Computed values

Rh₂Te₄Zn (Fd3̄m) (at 300 K) was studied in r²SCAN+rVV10, where its 50% thermal conductivity accumulation frequency equals 36 cm^-1 and its 90% thermal conductivity accumulation frequency equals 95 cm^-1.
ErFeO₃ orthoferrite (at 300 K) was studied in r²SCAN+U, where its 50% thermal conductivity accumulation frequency equals 59 cm^-1 and its 90% thermal conductivity accumulation frequency equals 243 cm^-1.
YBO3 (P-1) (at 600 K) was studied in r2SCAN meta-GGA, where its 50% thermal conductivity accumulation frequency equals 78 cm^-1 and its 90% thermal conductivity accumulation frequency equals 244 cm^-1.
CaNb₂O₆ (C2/m) (at 300 K) was studied in r2SCAN meta-GGA, where its 50% thermal conductivity accumulation frequency equals 75 cm^-1 and its 90% thermal conductivity accumulation frequency equals 316 cm^-1.